Calculated properties

r2SCAN meta-GGA run on FeSi-type RuSi (space group P213), interstitial Pt (remark: this charge state isn't settled) finished: d_NN(Pt–Si) at q = 0 = 2.18 Å